DFT-r2SCAN predicts that O9PbSr2Ti3 (space group P4/mmm) ((001) in-plane biaxial strain of -0.5%) has a lattice strain Δd/d_0 of the (001) planes of 0.344 %.
DFT-PBE predicts that Al2PAs (space group P-4m2) (-2.4% biaxial strain in the (001) plane) has a lattice strain Δd/d_0 of the (001) planes of 2.242 %.